Calculated properties

Task: estimate the EAM (force field) result for B2 W0.5Mo0.5 (biaxially strained by -1% in the (001) plane).
Answer: frequency of the lowest Γ-point optical mode (negative values denote imaginary frequencies) 199.1 1/cm

Task: estimate the HSE06 result for USi3 [Pm-3m] (+1.5% biaxial strain in the (001) plane, other dimensions held).
Answer: frequency of the lowest Γ-point optical mode (negative values denote imaginary frequencies) 176.7 1/cm

Task: estimate the MACE-MPA-0 (machine-learned potential) result for ZnSiO3 [R-3c].
Answer: frequency of the lowest Γ-point optical mode (negative values denote imaginary frequencies) -57.49 1/cm

Q: What does PET-OMat-S (machine-learned potential) give for Fe3Pt4Al [Pmmm]?
A: The frequency of the lowest Γ-point optical mode (negative values denote imaginary frequencies) is 65.17 1/cm.

Task: estimate the PET-OMAD-S (machine-learned potential) result for LuGa2Al4P7 [Imm2].
Answer: frequency of the lowest Γ-point optical mode (negative values denote imaginary frequencies) -27.57 1/cm

Task: estimate the PBEsol result for Zn4MnSe4Te [I-4].
Answer: frequency of the lowest Γ-point optical mode (negative values denote imaginary frequencies) 65.42 1/cm

Q: What does SevenNet-l3i5 (machine-learned potential) give for PbNb6Se16 [Amm2]?
A: The frequency of the lowest Γ-point optical mode (negative values denote imaginary frequencies) is -40.17 1/cm.

Task: estimate the PET-OMat-S+D3(BJ) (machine-learned potential) result for As3SbSTe5 [R3m].
Answer: frequency of the lowest Γ-point optical mode (negative values denote imaginary frequencies) -59.67 1/cm

Task: estimate the PET-OMat-S (machine-learned potential) result for Ni2AuCuIn8 [P422].
Answer: frequency of the lowest Γ-point optical mode (negative values denote imaginary frequencies) 46.72 1/cm

Task: estimate the MACE-MPA-0 (machine-learned potential) result for Ba3GaO [Pm-3m].
Answer: frequency of the lowest Γ-point optical mode (negative values denote imaginary frequencies) 23.38 1/cm

Q: What does HSE12 give for La4TaAs2Te [P2/m] (remark: doubtful: the run may have ended in a false, metastable or unconverged electronic or spin state)?
A: The frequency of the lowest Γ-point optical mode (negative values denote imaginary frequencies) is -144.1 1/cm.

Task: estimate the PBEsol result for KBaSb [F-43m].
Answer: frequency of the lowest Γ-point optical mode (negative values denote imaginary frequencies) 93.28 1/cm, average high-frequency dielectric constant 6.248, directionally averaged long-wavelength refractive index 2.500 and birefringence (ne − no) 0.000

Task: estimate the PET-OMAD-S+D3(BJ) (machine-learned potential) result for LaAlCl6 [C2].
Answer: frequency of the lowest Γ-point optical mode (negative values denote imaginary frequencies) -39.37 1/cm

Q: What does PBEsol give for C15 PuRh2?
A: The frequency of the lowest Γ-point optical mode (negative values denote imaginary frequencies) is 56.57 1/cm.

Task: estimate the PBEsol result for KNa3I4 [Cmmm].
Answer: frequency of the lowest Γ-point optical mode (negative values denote imaginary frequencies) 32.33 1/cm

Q: What does PET-OMat-S (machine-learned potential) give for MnBSn [P2_1/m]?
A: The frequency of the lowest Γ-point optical mode (negative values denote imaginary frequencies) is 92.81 1/cm.

Q: What does PBEsol give for Ag3LaZr2 [P4/mmm]?
A: The frequency of the lowest Γ-point optical mode (negative values denote imaginary frequencies) is 63.23 1/cm.

Task: estimate the MACE-MPA-0 (machine-learned potential) result for Ba2PbO2S2 [P21/m].
Answer: frequency of the lowest Γ-point optical mode (negative values denote imaginary frequencies) 37.10 1/cm

Task: estimate the PET-OMAD-S (machine-learned potential) result for V2GaB [P63/mmc].
Answer: frequency of the lowest Γ-point optical mode (negative values denote imaginary frequencies) 97.54 1/cm

Task: estimate the MACE-MPA-0 (machine-learned potential) result for NaLaZr2O6 [P4/mmm].
Answer: frequency of the lowest Γ-point optical mode (negative values denote imaginary frequencies) -97.21 1/cm

Q: What does PBEsol give for Au2AgCo2Zn2 [C2/m] (remark: doubtful: it relaxed to a cell whose proportions differ from the given one's by over 8%)?
A: The frequency of the lowest Γ-point optical mode (negative values denote imaginary frequencies) is 62.52 1/cm.

Q: What does PBEsol give for CsBe4Sb3 [P4/mmm]?
A: The frequency of the lowest Γ-point optical mode (negative values denote imaginary frequencies) is -87.42 1/cm.

Q: What does MACE-MPA-0 (machine-learned potential) give for LiAlSnPbO6 [R3]?
A: The frequency of the lowest Γ-point optical mode (negative values denote imaginary frequencies) is 151.9 1/cm.

Q: What does r²SCAN give for ScInSe2 [R-3m]?
A: The frequency of the lowest Γ-point optical mode (negative values denote imaginary frequencies) is 43.28 1/cm.